DFT results

Cu3SbTe4 (space group I-42m), +1% biaxial strain in the (001) plane / r2SCAN meta-GGA / volume 28.1 Å³/atom
Ba4Sr3MgSn4 (space group Pm) / PET-OMat-S (machine-learned potential) / bulk modulus 24 GPa
GaAl3BP5 (space group R3m), -0.5% biaxial strain in the (10-10) plane / r2SCAN meta-GGA / volume 18.6 Å³/atom
zirconium molybdate (space group P-3m1), -2% uniaxial strain along [11-20] / rev-vdW-DF2 (remark: doubtful) / hole mass (harmonic mean over directions) 2.879 m_e